First-principles data

Compound; Theory; Height of Pt above the clean surface's top atoms [Å]; Displacement of Pt from the lattice site [Å]; Distance from Pt to the nearest Si [Å]; Distance from Pt to the nearest Ti [Å]; Bader charge of Pt [e]; Largest displacement of a host atom [Å]
one Pt atom filling a single Ti vacancy 3.8 Å beneath the Si/Ti-terminated (0001) facet of Ti5Si3; rev-vdW-DF2; -3.80; 0.05; 2.57; 2.63; -1.44; 0.06